At the HSE06 with spin–orbit coupling level, the In<sub>0.3125</sub>Ga<sub>0.6875</sub>As<sub>0.25</sub>Sb<sub>0.75</sub>–In<sub>0.375</sub>Al<sub>0.625</sub>As<sub>0.0625</sub>Sb<sub>0.9375</sub> heterointerface on a (001) GaSb substrate shows a CBO (In<sub>0.375</sub>Al<sub>0.625</sub>As<sub>0.0625</sub>Sb<sub>0.9375</sub> relative to In<sub>0.3125</sub>Ga<sub>0.6875</sub>As<sub>0.25</sub>Sb<sub>0.75</sub>) of 0.835 eV, a VBO (In<sub>0.3125</sub>Ga<sub>0.6875</sub>As<sub>0.25</sub>Sb<sub>0.75</sub> relative to In<sub>0.375</sub>Al<sub>0.625</sub>As<sub>0.0625</sub>Sb<sub>0.9375</sub>) of 0.0814 eV, a theoretical E<sub>g</sub>(In<sub>0.3125</sub>Ga<sub>0.6875</sub>As<sub>0.25</sub>Sb<sub>0.75</sub>) of 0.313 eV and a theoretical E<sub>g</sub>(In<sub>0.375</sub>Al<sub>0.625</sub>As<sub>0.0625</sub>Sb<sub>0.9375</sub>) of 1.23 eV.
According to HSE06 with spin–orbit coupling, the In<sub>0.8125</sub>Al<sub>0.1875</sub>As–In<sub>0.25</sub>Al<sub>0.75</sub>As<sub>0.25</sub>Sb<sub>0.75</sub> heterointerface on a (001) In<sub>0.875</sub>Al<sub>0.125</sub>As substrate has a CBO (In<sub>0.25</sub>Al<sub>0.75</sub>As<sub>0.25</sub>Sb<sub>0.75</sub> relative to In<sub>0.8125</sub>Al<sub>0.1875</sub>As) of 1.10 eV, a VBO (In<sub>0.8125</sub>Al<sub>0.1875</sub>As relative to In<sub>0.25</sub>Al<sub>0.75</sub>As<sub>0.25</sub>Sb<sub>0.75</sub>) of -0.375 eV, a theoretical E<sub>g</sub>(In<sub>0.8125</sub>Al<sub>0.1875</sub>As) of 0.676 eV and a theoretical E<sub>g</sub>(In<sub>0.25</sub>Al<sub>0.75</sub>As<sub>0.25</sub>Sb<sub>0.75</sub>) of 1.40 eV.
At the HSE06 with spin–orbit coupling level, the In<sub>0.875</sub>Ga<sub>0.125</sub>As–In<sub>0.25</sub>Al<sub>0.75</sub>As<sub>0.5625</sub>Sb<sub>0.4375</sub> heterointerface on a (001) In<sub>0.75</sub>Al<sub>0.25</sub>As substrate shows a CBO (In<sub>0.25</sub>Al<sub>0.75</sub>As<sub>0.5625</sub>Sb<sub>0.4375</sub> relative to In<sub>0.875</sub>Ga<sub>0.125</sub>As) of 1.16 eV, a VBO (In<sub>0.875</sub>Ga<sub>0.125</sub>As relative to In<sub>0.25</sub>Al<sub>0.75</sub>As<sub>0.5625</sub>Sb<sub>0.4375</sub>) of 0.0152 eV, a theoretical E<sub>g</sub>(In<sub>0.875</sub>Ga<sub>0.125</sub>As) of 0.353 eV and a theoretical E<sub>g</sub>(In<sub>0.25</sub>Al<sub>0.75</sub>As<sub>0.5625</sub>Sb<sub>0.4375</sub>) of 1.53 eV.
According to HSE06 with spin–orbit coupling, the In<sub>0.8125</sub>Ga<sub>0.1875</sub>As–In<sub>0.5</sub>Al<sub>0.375</sub>Ga<sub>0.125</sub>As heterointerface on a (001) InP substrate has a CBO (In<sub>0.5</sub>Al<sub>0.375</sub>Ga<sub>0.125</sub>As relative to In<sub>0.8125</sub>Ga<sub>0.1875</sub>As) of 0.483 eV, a VBO (In<sub>0.8125</sub>Ga<sub>0.1875</sub>As relative to In<sub>0.5</sub>Al<sub>0.375</sub>Ga<sub>0.125</sub>As) of 0.290 eV, a theoretical E<sub>g</sub>(In<sub>0.8125</sub>Ga<sub>0.1875</sub>As) of 0.421 eV and a theoretical E<sub>g</sub>(In<sub>0.5</sub>Al<sub>0.375</sub>Ga<sub>0.125</sub>As) of 1.19 eV.
According to HSE06 with spin–orbit coupling, the In<sub>0.5</sub>Ga<sub>0.5</sub>As–In<sub>0.375</sub>Al<sub>0.625</sub>As<sub>0.9375</sub>Sb<sub>0.0625</sub> heterointerface on a (001) InP substrate has a CBO (In<sub>0.375</sub>Al<sub>0.625</sub>As<sub>0.9375</sub>Sb<sub>0.0625</sub> relative to In<sub>0.5</sub>Ga<sub>0.5</sub>As) of 0.622 eV, a VBO (In<sub>0.5</sub>Ga<sub>0.5</sub>As relative to In<sub>0.375</sub>Al<sub>0.625</sub>As<sub>0.9375</sub>Sb<sub>0.0625</sub>) of 0.211 eV, a theoretical E<sub>g</sub>(In<sub>0.5</sub>Ga<sub>0.5</sub>As) of 0.652 eV and a theoretical E<sub>g</sub>(In<sub>0.375</sub>Al<sub>0.625</sub>As<sub>0.9375</sub>Sb<sub>0.0625</sub>) of 1.49 eV.
According to HSE06 with spin–orbit coupling, the In<sub>0.8125</sub>Ga<sub>0.1875</sub>As–In<sub>0.5</sub>Al<sub>0.375</sub>Ga<sub>0.125</sub>As<sub>0.875</sub>Sb<sub>0.125</sub> heterointerface on a (001) InP substrate has a CBO (In<sub>0.5</sub>Al<sub>0.375</sub>Ga<sub>0.125</sub>As<sub>0.875</sub>Sb<sub>0.125</sub> relative to In<sub>0.8125</sub>Ga<sub>0.1875</sub>As) of 0.520 eV, a VBO (In<sub>0.8125</sub>Ga<sub>0.1875</sub>As relative to In<sub>0.5</sub>Al<sub>0.375</sub>Ga<sub>0.125</sub>As<sub>0.875</sub>Sb<sub>0.125</sub>) of 0.119 eV, a theoretical E<sub>g</sub>(In<sub>0.8125</sub>Ga<sub>0.1875</sub>As) of 0.421 eV and a theoretical E<sub>g</sub>(In<sub>0.5</sub>Al<sub>0.375</sub>Ga<sub>0.125</sub>As<sub>0.875</sub>Sb<sub>0.125</sub>) of 1.06 eV.
According to HSE06 with spin–orbit coupling, the MgS–Zn<sub>0.375</sub>Mg<sub>0.625</sub>S<sub>0.5625</sub>Te<sub>0.4375</sub> heterointerface on a (110) GaAs substrate has a CBO (Zn<sub>0.375</sub>Mg<sub>0.625</sub>S<sub>0.5625</sub>Te<sub>0.4375</sub> relative to MgS) of -0.145 eV, a VBO (MgS relative to Zn<sub>0.375</sub>Mg<sub>0.625</sub>S<sub>0.5625</sub>Te<sub>0.4375</sub>) of -1.88 eV, a theoretical E<sub>g</sub>(MgS) of 4.53 eV and a theoretical E<sub>g</sub>(Zn<sub>0.375</sub>Mg<sub>0.625</sub>S<sub>0.5625</sub>Te<sub>0.4375</sub>) of 2.51 eV.
At the HSE06 with spin–orbit coupling level, Si0.9375Ge0.0625/Si0.25Ge0.75 on Si0.625Ge0.375(001) shows a CBO (Si<sub>0.25</sub>Ge<sub>0.75</sub> relative to Si<sub>0.9375</sub>Ge<sub>0.0625</sub>) of 0.461 eV, a VBO (Si<sub>0.9375</sub>Ge<sub>0.0625</sub> relative to Si<sub>0.25</sub>Ge<sub>0.75</sub>) of -0.563 eV, a theoretical E<sub>g</sub>(Si<sub>0.9375</sub>Ge<sub>0.0625</sub>) of 0.892 eV and a theoretical E<sub>g</sub>(Si<sub>0.25</sub>Ge<sub>0.75</sub>) of 0.790 eV.
At the HSE06 with spin–orbit coupling level, the InAs–In<sub>0.3125</sub>Al<sub>0.6875</sub>As<sub>0.6875</sub>Sb<sub>0.3125</sub> heterointerface on a (001) In<sub>0.75</sub>Al<sub>0.25</sub>As substrate shows a CBO (In<sub>0.3125</sub>Al<sub>0.6875</sub>As<sub>0.6875</sub>Sb<sub>0.3125</sub> relative to InAs) of 1.02 eV, a VBO (InAs relative to In<sub>0.3125</sub>Al<sub>0.6875</sub>As<sub>0.6875</sub>Sb<sub>0.3125</sub>) of 0.0532 eV, a theoretical E<sub>g</sub>(InAs) of 0.316 eV and a theoretical E<sub>g</sub>(In<sub>0.3125</sub>Al<sub>0.6875</sub>As<sub>0.6875</sub>Sb<sub>0.3125</sub>) of 1.39 eV.
At the HSE06 with spin–orbit coupling level, the Al<sub>0.875</sub>Ga<sub>0.125</sub>N–GaN heterointerface on a (0001) GaN substrate shows a CBO (GaN relative to Al<sub>0.875</sub>Ga<sub>0.125</sub>N) of -1.10 eV, a theoretical E<sub>g</sub>(Al<sub>0.875</sub>Ga<sub>0.125</sub>N) of 4.80 eV and a theoretical E<sub>g</sub>(GaN) of 3.22 eV.
According to HSE06 with spin–orbit coupling, the In<sub>0.1875</sub>Ga<sub>0.8125</sub>As<sub>0.25</sub>Sb<sub>0.75</sub>–In<sub>0.1875</sub>Al<sub>0.8125</sub>As<sub>0.1875</sub>Sb<sub>0.8125</sub> heterointerface on a (001) GaSb substrate has a CBO (In<sub>0.1875</sub>Al<sub>0.8125</sub>As<sub>0.1875</sub>Sb<sub>0.8125</sub> relative to In<sub>0.1875</sub>Ga<sub>0.8125</sub>As<sub>0.25</sub>Sb<sub>0.75</sub>) of 0.801 eV, a VBO (In<sub>0.1875</sub>Ga<sub>0.8125</sub>As<sub>0.25</sub>Sb<sub>0.75</sub> relative to In<sub>0.1875</sub>Al<sub>0.8125</sub>As<sub>0.1875</sub>Sb<sub>0.8125</sub>) of 0.343 eV, a theoretical E<sub>g</sub>(In<sub>0.1875</sub>Ga<sub>0.8125</sub>As<sub>0.25</sub>Sb<sub>0.75</sub>) of 0.313 eV and a theoretical E<sub>g</sub>(In<sub>0.1875</sub>Al<sub>0.8125</sub>As<sub>0.1875</sub>Sb<sub>0.8125</sub>) of 1.46 eV.
At the HSE06 with spin–orbit coupling level, the InP–ZnTe heterointerface on a (110) InAs<sub>0.3125</sub>P<sub>0.6875</sub> substrate (remark: this method failed a lab check: barrier for electrons) shows a CBO (ZnTe relative to InP) of 1.22 eV.
According to HSE06 with spin–orbit coupling, In0.75Al0.1875Ga0.0625As/In0.0625Al0.9375Sb on In0.875Al0.125As(001) has a CBO (In<sub>0.0625</sub>Al<sub>0.9375</sub>Sb relative to In<sub>0.75</sub>Al<sub>0.1875</sub>Ga<sub>0.0625</sub>As) of 1.05 eV, a VBO (In<sub>0.75</sub>Al<sub>0.1875</sub>Ga<sub>0.0625</sub>As relative to In<sub>0.0625</sub>Al<sub>0.9375</sub>Sb) of -0.421 eV, a theoretical E<sub>g</sub>(In<sub>0.75</sub>Al<sub>0.1875</sub>Ga<sub>0.0625</sub>As) of 0.651 eV and a theoretical E<sub>g</sub>(In<sub>0.0625</sub>Al<sub>0.9375</sub>Sb) of 1.28 eV.
At the HSE06 with spin–orbit coupling level, the Si<sub>0.78125</sub>Ge<sub>0.21875</sub>–Si<sub>0.5625</sub>Ge<sub>0.4375</sub> heterointerface on a (001) Si<sub>0.75</sub>Ge<sub>0.25</sub> substrate shows a CBO (Si<sub>0.5625</sub>Ge<sub>0.4375</sub> relative to Si<sub>0.78125</sub>Ge<sub>0.21875</sub>) of 0.127 eV, a VBO (Si<sub>0.78125</sub>Ge<sub>0.21875</sub> relative to Si<sub>0.5625</sub>Ge<sub>0.4375</sub>) of -0.215 eV, a theoretical E<sub>g</sub>(Si<sub>0.78125</sub>Ge<sub>0.21875</sub>) of 1.02 eV and a theoretical E<sub>g</sub>(Si<sub>0.5625</sub>Ge<sub>0.4375</sub>) of 0.936 eV.
According to HSE06 with spin–orbit coupling, the In<sub>0.75</sub>Ga<sub>0.25</sub>As<sub>0.5625</sub>P<sub>0.4375</sub>–InAs<sub>0.3125</sub>P<sub>0.6875</sub> heterointerface on a (001) InP substrate has a CBO (InAs<sub>0.3125</sub>P<sub>0.6875</sub> relative to In<sub>0.75</sub>Ga<sub>0.25</sub>As<sub>0.5625</sub>P<sub>0.4375</sub>) of 0.0620 eV, a VBO (In<sub>0.75</sub>Ga<sub>0.25</sub>As<sub>0.5625</sub>P<sub>0.4375</sub> relative to InAs<sub>0.3125</sub>P<sub>0.6875</sub>) of 0.0645 eV, a theoretical E<sub>g</sub>(In<sub>0.75</sub>Ga<sub>0.25</sub>As<sub>0.5625</sub>P<sub>0.4375</sub>) of 0.894 eV and a theoretical E<sub>g</sub>(InAs<sub>0.3125</sub>P<sub>0.6875</sub>) of 1.02 eV.
Experiment gives the interface of Si with Ge a conduction band offset of 0.26 eV (in size, capacitance-voltage) and a valence band offset of 0.4 eV (Ge's edge is the higher, (111) face, thin Si overlayer on (111) Ge, probably not pseudomorphic, photoemission spectroscopy). According to HSE06 with spin–orbit coupling, the Ge–Si heterointerface on a (110) Si<sub>0.03125</sub>Ge<sub>0.96875</sub> substrate has a CBO (Si relative to Ge) of -0.442 eV, a VBO (Ge relative to Si) of 0.588 eV, a theoretical E<sub>g</sub>(Ge) of 0.710 eV and a theoretical E<sub>g</sub>(Si) of 0.856 eV.
According to HSE06 with spin–orbit coupling, the InP–Zn<sub>0.5</sub>Cd<sub>0.5</sub>Se heterointerface on a (110) InP substrate (remark: this method failed a lab check: barrier for electrons) has a CBO (Zn<sub>0.5</sub>Cd<sub>0.5</sub>Se relative to InP) of -0.0670 eV.
At the HSE06 with spin–orbit coupling level, the In<sub>0.25</sub>Ga<sub>0.75</sub>As–InP heterointerface on a (001) In<sub>0.25</sub>Ga<sub>0.75</sub>As substrate shows a CBO (InP relative to In<sub>0.25</sub>Ga<sub>0.75</sub>As) of 0.158 eV, a VBO (In<sub>0.25</sub>Ga<sub>0.75</sub>As relative to InP) of 0.372 eV, a theoretical E<sub>g</sub>(In<sub>0.25</sub>Ga<sub>0.75</sub>As) of 0.883 eV and a theoretical E<sub>g</sub>(InP) of 1.41 eV.
At the HSE06 with spin–orbit coupling level, the In<sub>0.375</sub>Ga<sub>0.625</sub>As<sub>0.0625</sub>Sb<sub>0.9375</sub>–In<sub>0.375</sub>Al<sub>0.625</sub>As<sub>0.625</sub>Sb<sub>0.375</sub> heterointerface on a (001) In<sub>0.125</sub>Al<sub>0.875</sub>Sb substrate shows a CBO (In<sub>0.375</sub>Al<sub>0.625</sub>As<sub>0.625</sub>Sb<sub>0.375</sub> relative to In<sub>0.375</sub>Ga<sub>0.625</sub>As<sub>0.0625</sub>Sb<sub>0.9375</sub>) of 0.222 eV, a VBO (In<sub>0.375</sub>Ga<sub>0.625</sub>As<sub>0.0625</sub>Sb<sub>0.9375</sub> relative to In<sub>0.375</sub>Al<sub>0.625</sub>As<sub>0.625</sub>Sb<sub>0.375</sub>) of 0.472 eV, a theoretical E<sub>g</sub>(In<sub>0.375</sub>Ga<sub>0.625</sub>As<sub>0.0625</sub>Sb<sub>0.9375</sub>) of 0.246 eV and a theoretical E<sub>g</sub>(In<sub>0.375</sub>Al<sub>0.625</sub>As<sub>0.625</sub>Sb<sub>0.375</sub>) of 0.940 eV.
According to a dielectric-dependent hybrid with spin–orbit coupling, the LaGaO<sub>3</sub>–SrTiO<sub>3</sub> heterointerface on a (001) SrTiO<sub>3</sub> substrate (remark: this method failed a lab check: barrier for electrons) has a CBO (SrTiO<sub>3</sub> relative to LaGaO<sub>3</sub>) of -2.01 eV.
At the HSE06 with spin–orbit coupling level, the In<sub>0.4375</sub>Ga<sub>0.5625</sub>P–ZnSe heterointerface on a (110) GaAs substrate (remark: this method failed a lab check: barrier for electrons) shows a CBO (ZnSe relative to In<sub>0.4375</sub>Ga<sub>0.5625</sub>P) of -0.0903 eV.
At the HSE06 with spin–orbit coupling level, the In<sub>0.4375</sub>Ga<sub>0.5625</sub>Sb–In<sub>0.125</sub>Al<sub>0.875</sub>As<sub>0.375</sub>Sb<sub>0.625</sub> heterointerface on a (001) In<sub>0.125</sub>Al<sub>0.875</sub>Sb substrate shows a CBO (In<sub>0.125</sub>Al<sub>0.875</sub>As<sub>0.375</sub>Sb<sub>0.625</sub> relative to In<sub>0.4375</sub>Ga<sub>0.5625</sub>Sb) of 0.437 eV, a VBO (In<sub>0.4375</sub>Ga<sub>0.5625</sub>Sb relative to In<sub>0.125</sub>Al<sub>0.875</sub>As<sub>0.375</sub>Sb<sub>0.625</sub>) of 0.500 eV, a theoretical E<sub>g</sub>(In<sub>0.4375</sub>Ga<sub>0.5625</sub>Sb) of 0.279 eV and a theoretical E<sub>g</sub>(In<sub>0.125</sub>Al<sub>0.875</sub>As<sub>0.375</sub>Sb<sub>0.625</sub>) of 1.22 eV.
At the a dielectric-dependent hybrid with spin–orbit coupling level, the PbTi<sub>0.25</sub>Ge<sub>0.75</sub>O<sub>3</sub>–NaSbO<sub>3</sub> heterointerface on a (001) LaAl<sub>0.5</sub>Ga<sub>0.5</sub>O<sub>3</sub> substrate (remark: this method failed a lab check: barrier for electrons) shows a CBO (NaSbO<sub>3</sub> relative to PbTi<sub>0.25</sub>Ge<sub>0.75</sub>O<sub>3</sub>) of -0.878 eV.
According to a dielectric-dependent hybrid with spin–orbit coupling, SrSnO3/AgNbO3 on NdScO3(001) (remark: this method failed a lab check: barrier for electrons) has a CBO (AgNbO<sub>3</sub> relative to SrSnO<sub>3</sub>) of -0.777 eV.
According to HSE06 with spin–orbit coupling, the In<sub>0.375</sub>Ga<sub>0.625</sub>As<sub>0.75</sub>P<sub>0.25</sub>–Al<sub>0.3125</sub>Ga<sub>0.6875</sub>As heterointerface on a (001) GaAs substrate has a CBO (Al<sub>0.3125</sub>Ga<sub>0.6875</sub>As relative to In<sub>0.375</sub>Ga<sub>0.625</sub>As<sub>0.75</sub>P<sub>0.25</sub>) of 0.433 eV, a VBO (In<sub>0.375</sub>Ga<sub>0.625</sub>As<sub>0.75</sub>P<sub>0.25</sub> relative to Al<sub>0.3125</sub>Ga<sub>0.6875</sub>As) of 0.187 eV, a theoretical E<sub>g</sub>(In<sub>0.375</sub>Ga<sub>0.625</sub>As<sub>0.75</sub>P<sub>0.25</sub>) of 1.10 eV and a theoretical E<sub>g</sub>(Al<sub>0.3125</sub>Ga<sub>0.6875</sub>As) of 1.72 eV.
According to HSE06 with spin–orbit coupling, the CdSe–ZnSe<sub>0.125</sub>Te<sub>0.875</sub> heterointerface on a (001) Zn<sub>0.125</sub>Cd<sub>0.875</sub>Se substrate has a CBO (ZnSe<sub>0.125</sub>Te<sub>0.875</sub> relative to CdSe) of 1.22 eV, a VBO (CdSe relative to ZnSe<sub>0.125</sub>Te<sub>0.875</sub>) of -0.730 eV, a theoretical E<sub>g</sub>(CdSe) of 1.37 eV and a theoretical E<sub>g</sub>(ZnSe<sub>0.125</sub>Te<sub>0.875</sub>) of 1.87 eV.
According to HSE06 with spin–orbit coupling, the In<sub>0.5</sub>Al<sub>0.125</sub>Ga<sub>0.375</sub>As–GaAs<sub>0.0625</sub>Sb<sub>0.9375</sub> heterointerface on a (001) InP substrate has a CBO (GaAs<sub>0.0625</sub>Sb<sub>0.9375</sub> relative to In<sub>0.5</sub>Al<sub>0.125</sub>Ga<sub>0.375</sub>As) of 0.725 eV, a VBO (In<sub>0.5</sub>Al<sub>0.125</sub>Ga<sub>0.375</sub>As relative to GaAs<sub>0.0625</sub>Sb<sub>0.9375</sub>) of -0.861 eV, a theoretical E<sub>g</sub>(In<sub>0.5</sub>Al<sub>0.125</sub>Ga<sub>0.375</sub>As) of 0.825 eV and a theoretical E<sub>g</sub>(GaAs<sub>0.0625</sub>Sb<sub>0.9375</sub>) of 0.688 eV.
At the HSE06 with spin–orbit coupling level, the Hg<sub>0.6875</sub>Cd<sub>0.3125</sub>Te–Hg<sub>0.375</sub>Cd<sub>0.625</sub>Te heterointerface on a (001) CdTe substrate shows a CBO (Hg<sub>0.375</sub>Cd<sub>0.625</sub>Te relative to Hg<sub>0.6875</sub>Cd<sub>0.3125</sub>Te) of 0.355 eV, a VBO (Hg<sub>0.6875</sub>Cd<sub>0.3125</sub>Te relative to Hg<sub>0.375</sub>Cd<sub>0.625</sub>Te) of 0.143 eV, a theoretical E<sub>g</sub>(Hg<sub>0.6875</sub>Cd<sub>0.3125</sub>Te) of 0.105 eV and a theoretical E<sub>g</sub>(Hg<sub>0.375</sub>Cd<sub>0.625</sub>Te) of 0.603 eV.
At the HSE06 with spin–orbit coupling level, the In<sub>0.75</sub>Al<sub>0.25</sub>As–In<sub>0.0625</sub>Ga<sub>0.9375</sub>Sb heterointerface on a (110) In<sub>0.75</sub>Al<sub>0.25</sub>As substrate shows a CBO (In<sub>0.0625</sub>Ga<sub>0.9375</sub>Sb relative to In<sub>0.75</sub>Al<sub>0.25</sub>As) of 0.572 eV, a VBO (In<sub>0.75</sub>Al<sub>0.25</sub>As relative to In<sub>0.0625</sub>Ga<sub>0.9375</sub>Sb) of -0.918 eV, a theoretical E<sub>g</sub>(In<sub>0.75</sub>Al<sub>0.25</sub>As) of 0.848 eV and a theoretical E<sub>g</sub>(In<sub>0.0625</sub>Ga<sub>0.9375</sub>Sb) of 0.502 eV.
According to HSE06 with spin–orbit coupling, the In<sub>0.5625</sub>Al<sub>0.0625</sub>Ga<sub>0.375</sub>As–In<sub>0.5625</sub>Al<sub>0.4375</sub>P heterointerface on a (001) InP substrate has a CBO (In<sub>0.5625</sub>Al<sub>0.4375</sub>P relative to In<sub>0.5625</sub>Al<sub>0.0625</sub>Ga<sub>0.375</sub>As) of 0.651 eV, a VBO (In<sub>0.5625</sub>Al<sub>0.0625</sub>Ga<sub>0.375</sub>As relative to In<sub>0.5625</sub>Al<sub>0.4375</sub>P) of 0.496 eV, a theoretical E<sub>g</sub>(In<sub>0.5625</sub>Al<sub>0.0625</sub>Ga<sub>0.375</sub>As) of 0.691 eV and a theoretical E<sub>g</sub>(In<sub>0.5625</sub>Al<sub>0.4375</sub>P) of 1.84 eV.
At the HSE06 with spin–orbit coupling level, MgS0.875Te0.125/Zn0.3125Cd0.5625Mg0.125S on Zn0.875Cd0.125Se(001) shows a CBO (Zn<sub>0.3125</sub>Cd<sub>0.5625</sub>Mg<sub>0.125</sub>S relative to MgS<sub>0.875</sub>Te<sub>0.125</sub>) of -0.978 eV, a VBO (MgS<sub>0.875</sub>Te<sub>0.125</sub> relative to Zn<sub>0.3125</sub>Cd<sub>0.5625</sub>Mg<sub>0.125</sub>S) of 0.164 eV, a theoretical E<sub>g</sub>(MgS<sub>0.875</sub>Te<sub>0.125</sub>) of 3.43 eV and a theoretical E<sub>g</sub>(Zn<sub>0.3125</sub>Cd<sub>0.5625</sub>Mg<sub>0.125</sub>S) of 2.61 eV.
At the a dielectric-dependent hybrid with spin–orbit coupling level, the PbTiO<sub>3</sub>–NaSbO<sub>3</sub> heterointerface on a (001) La<sub>0.5</sub>Y<sub>0.5</sub>GaO<sub>3</sub> substrate (remark: this method failed a lab check: barrier for electrons) shows a CBO (NaSbO<sub>3</sub> relative to PbTiO<sub>3</sub>) of -0.779 eV.